a-InGaZnO4 (low density, 5.53 g/cc), O atom (neighbours Zn at 1.91 Å (which has 4 O), Ga at 1.94 Å (5 O), In at 2.06 Å (5 O)), non-defective cell, melt-quench realization 1, spectrum broadened by 1 eV, photon energies calibrated using the experimental ZnO peak by r2SCAN with a full core hole (remark: such values missed their lab check; a learned potential made the glass) => O K-edge onset energy (σ = 0.25 Mb) 531.18 eV, O K-edge XAS intensity-weighted average energy (IWAE, 528–548 eV) 538.65 eV, position of the 1st of 4 absorption peaks at the O K edge 534.6 eV, energy of the 2nd of 4 peaks in the O K-edge XANES 539.0 eV, O K-edge XANES peak position (peak 3 of 4) 541.4 eV, X-ray absorption peak energy E_p (O K edge, 4th of 4 peaks) 546.5 eV
an O vacancy near the interface of SiO2 on 4H-SiC(11-20), 3.1 Å into the amorphous SiO2 from interface 1, at a site bonded to 2 Si by HISS (remark: one site in one model; shallow levels aren't counted) => lowest-energy charge state throughout the 4H-SiC gap 0.00 e